At the r²SCAN+rVV10 level, initially bare Au(100), after adsorbing 17.8 F per nm² (1.34 nm² cell) (remark: a rebuilt layer, which a real surface needn't reach; from a provisional projection) shows a mean ICOHP of the intact back bonds to Au before the modification (surface Au bonded to 1 F of the added atoms) of -0.69 eV and a mean ICOHP of the intact back bonds to Au after the modification (surface Au bonded to 1 F of the added atoms) of -0.74 eV.